low-density amorphous structure of InGaZnO₄ at 5.53 grams per cubic centimetre, O atom (bonded to 3 In and 1 Zn; 2.88 Å from the defect) at an O vacancy holding one H (charge -1; as H on metal; the missing O was bonded to 3 In and 1 Ga; nearest metals Ga at 2.0 Å, In at 2.2 Å, In at 2.3 Å, In at 2.7 Å and In at 3.0 Å)
functional: LAK on r2SCAN geometries
remark: such values missed their lab check; a learned potential made the glass; metals trap two of the electrons, and in HSE06 such forms are almost never as stable as charge +1
¹⁷O QCC (C_Q): 1.33 MHz